| crystal | system | method | chlorine Bader net charge at a total defect charge of +2 [e] | chlorine Bader net charge at a total defect charge of +1 [e] | chlorine Bader net charge at a total defect charge of 0 [e] |
|---|---|---|---|---|---|
| c-BP | Cl on the P site (ClP) | r2SCAN meta-GGA | -0.54 | -0.56 | -0.56 |